Task: estimate the DFT (r2SCAN) result for Sr6CaSn(BO3)6 (R-3, rhombohedral).
Answer: Sr c-axis RMS displacement at 298 K 0.086 Å, 298 K rms displacement ⟨u_⊥c²⟩^(1/2) of strontium atoms 0.091 Å, Ca c-axis RMS displacement at 298 K 0.078 Å, 298 K rms displacement ⟨u_⊥c²⟩^(1/2) of calcium atoms 0.084 Å, Sn c-axis RMS displacement at 298 K 0.062 Å and 298 K rms displacement ⟨u_⊥c²⟩^(1/2) of tin atoms 0.067 Å

Q: What does DFT (r2SCAN) give for FePd5 (P-62m, hexagonal)?
A: The Fe c-axis RMS displacement at 298 K is 0.088 Å, the 298 K rms displacement ⟨u_⊥c²⟩^(1/2) of iron atoms is 0.091 Å, the Pd c-axis RMS displacement at 298 K is 0.076 Å and the 298 K rms displacement ⟨u_⊥c²⟩^(1/2) of palladium atoms is 0.076 Å.

Q: What does DFT (r2SCAN) give for Sr3CaSn4O12 (Pm)?
A: The root-mean-square displacement of strontium atoms along a at 298 K is 0.078 Å, the rms displacement u_rms of Sr along [010] at T = 298 K is 0.077 Å, the Sr c-axis RMS displacement at 298 K is 0.081 Å, the root-mean-square displacement of calcium atoms along a at 298 K is 0.089 Å, the rms displacement u_rms of Ca along [010] at T = 298 K is 0.102 Å and the Ca c-axis RMS displacement at 298 K is 0.087 Å.

Task: estimate the DFT (r2SCAN) result for Cu4FeGe2S7 (C2).
Answer: root-mean-square displacement of copper atoms along a at 298 K 0.120 Å, rms displacement u_rms of Cu along [010] at T = 298 K 0.119 Å, Cu c-axis RMS displacement at 298 K 0.118 Å, root-mean-square displacement of iron atoms along a at 298 K 0.103 Å, rms displacement u_rms of Fe along [010] at T = 298 K 0.095 Å and Fe c-axis RMS displacement at 298 K 0.096 Å

Q: What does DFT (r2SCAN) give for La2MnZnAs2O2 (P-4m2)?
A: The As c-axis RMS displacement at 298 K is 0.087 Å, the 298 K rms displacement ⟨u_⊥c²⟩^(1/2) of arsenic atoms is 0.089 Å, the O c-axis RMS displacement at 298 K is 0.097 Å and the 298 K rms displacement ⟨u_⊥c²⟩^(1/2) of oxygen atoms is 0.077 Å.

Task: estimate the r2SCAN+U result for ZnV2O4 (I41/a).
Answer: Zn c-axis RMS displacement at 298 K 0.072 Å, 298 K rms displacement ⟨u_⊥c²⟩^(1/2) of zinc atoms 0.073 Å, V c-axis RMS displacement at 298 K 0.062 Å, 298 K rms displacement ⟨u_⊥c²⟩^(1/2) of vanadium atoms 0.062 Å, O c-axis RMS displacement at 298 K 0.069 Å and 298 K rms displacement ⟨u_⊥c²⟩^(1/2) of oxygen atoms 0.070 Å

Task: estimate the r2SCAN+rVV10 result for ordered Sr0.5Ca0.5As (P-62m, hexagonal).
Answer: Sr c-axis RMS displacement at 298 K 0.094 Å, 298 K rms displacement ⟨u_⊥c²⟩^(1/2) of strontium atoms 0.095 Å, Ca c-axis RMS displacement at 298 K 0.098 Å, 298 K rms displacement ⟨u_⊥c²⟩^(1/2) of calcium atoms 0.096 Å, As c-axis RMS displacement at 298 K 0.091 Å and 298 K rms displacement ⟨u_⊥c²⟩^(1/2) of arsenic atoms 0.098 Å

Q: What does r2SCAN+rVV10 give for Ba2ZnSnS5 (Cmc21)?
A: The root-mean-square displacement of barium atoms along a at 298 K is 0.092 Å, the rms displacement u_rms of Ba along [010] at T = 298 K is 0.115 Å, the Ba c-axis RMS displacement at 298 K is 0.122 Å, the root-mean-square displacement of zinc atoms along a at 298 K is 0.111 Å, the rms displacement u_rms of Zn along [010] at T = 298 K is 0.119 Å and the Zn c-axis RMS displacement at 298 K is 0.122 Å.

Task: estimate the DFT (r2SCAN) result for dicalcium stannide (Pnma, orthorhombic).
Answer: root-mean-square displacement of calcium atoms along a at 298 K 0.134 Å, rms displacement u_rms of Ca along [010] at T = 298 K 0.125 Å, Ca c-axis RMS displacement at 298 K 0.119 Å, root-mean-square displacement of tin atoms along a at 298 K 0.128 Å, rms displacement u_rms of Sn along [010] at T = 298 K 0.106 Å and Sn c-axis RMS displacement at 298 K 0.107 Å

Task: estimate the r2SCAN+rVV10 result for NH4(HF)4F (I4_1/a, tetragonal).
Answer: N c-axis RMS displacement at 298 K 0.184 Å, 298 K rms displacement ⟨u_⊥c²⟩^(1/2) of nitrogen atoms 0.179 Å, H c-axis RMS displacement at 298 K 0.232 Å, 298 K rms displacement ⟨u_⊥c²⟩^(1/2) of hydrogen atoms 0.225 Å, F c-axis RMS displacement at 298 K 0.208 Å and 298 K rms displacement ⟨u_⊥c²⟩^(1/2) of fluorine atoms 0.207 Å

Task: estimate the r2SCAN+rVV10 result for ZnIn4P4S (R3m, rhombohedral).
Answer: S c-axis RMS displacement at 298 K 0.093 Å and 298 K rms displacement ⟨u_⊥c²⟩^(1/2) of sulfur atoms 0.101 Å

Task: estimate the DFT (r2SCAN) result for SrBiO2Cl (Cmcm, orthorhombic).
Answer: root-mean-square displacement of strontium atoms along a at 298 K 0.102 Å, rms displacement u_rms of Sr along [010] at T = 298 K 0.107 Å, Sr c-axis RMS displacement at 298 K 0.099 Å, root-mean-square displacement of bismuth atoms along a at 298 K 0.096 Å, rms displacement u_rms of Bi along [010] at T = 298 K 0.098 Å and Bi c-axis RMS displacement at 298 K 0.080 Å